r²SCAN gives CaGa2B2O7 (space group R-3c) (remark: doubtful) a hole mass (harmonic mean over directions) of 8.438 m_e.